First-principles data

Q: What does MACE-MPA-0 (machine-learned potential) give for Na2VS2F (C2/m) (+3.38% shear strain between [010] and [100])?
A: The strain energy E_s is 1.713 meV atom⁻¹ and the shearing stress is 0.968 GPa.

Task: estimate the PBEsol+D3 result for Te (P3121) (+3.6% shear strain between [11-20] and [1-100]).
Answer: strain energy E_s 3.964 meV atom⁻¹ and shearing stress 1.130 GPa